r2SCAN meta-GGA predicts that the Au$_{8}$GeS$_{6}$(201) surface (Pna2$_{1}$, No. 33) has a specific surface energy of 0.3 J/m2.

r2SCAN meta-GGA predicts that the YOsB$_{2}$(210) surface (Pnma, No. 62) has a specific surface energy of 2.0 J/m2.

r2SCAN meta-GGA predicts that the (20-23) surface of α-Ti (P63/mmc) has a specific surface energy of 2.1 J/m2. In experiments on Ti (P63/mmc), the mean surface energy is 1.7 J/m².

r2SCAN+rVV10 predicts that the defect chalcopyrite CdGa$_{2}$Se$_{4}$(102) surface (I$\bar{4}$, No. 82) has a specific surface energy of 0.6 J/m2.

r2SCAN meta-GGA gives the ErRh2Si2(1 0 3) surface (I4/mmm) a specific surface energy of 1.8 J/m2.

r2SCAN meta-GGA gives the Y$_{3}$AlN(210) surface (Pm$\bar{3}$m, No. 221) a specific surface energy of 1.5 J/m2.

r2SCAN meta-GGA gives the (110) surface of InS (I4/mmm) a specific surface energy of 0.3 J/m2.

r2SCAN meta-GGA gives the (121) surface of Gd2AsO5 (P4/n) a specific surface energy of 0.8 J/m2.

r2SCAN meta-GGA predicts that the MgZr$_{5}$Ru$_{6}$(01$\bar{1}$2) surface (P$\bar{3}$m1, No. 164) has a specific surface energy of 2.5 J/m2.

r2SCAN+rVV10 gives the orthorhombic BiVO$_{4}$(010) surface a specific surface energy of 0.5 J/m2.

r2SCAN meta-GGA gives the GdTaB$_{4}$(110) surface (Pbam, No. 55) a specific surface energy of 2.5 J/m2.

r2SCAN+U predicts that the TlFeMo$_{2}$O$_{8}$(0001) surface (P$\bar{3}$, No. 147) has a specific surface energy of 0.2 J/m2.

r2SCAN meta-GGA gives the Ti$_{5}$InAl$_{4}$(105) surface (P4/mmm, No. 123) a specific surface energy of 1.7 J/m2.

r2SCAN meta-GGA predicts that the HfFe$_{6}$Ge$_{6}$(10$\bar{1}$0) surface (P6/mmm, No. 191) has a specific surface energy of 1.5 J/m2.

r2SCAN meta-GGA predicts that the Ca$_{2}$La$_{2}$In$_{2}$N(101) surface (I4$_{1}$/amd, No. 141) has a specific surface energy of 0.8 J/m2.

r2SCAN meta-GGA predicts that the Ag$_{2}$HgGeSeS$_{3}$(010) surface (Pmn2$_{1}$, No. 31) has a specific surface energy of 0.2 J/m2.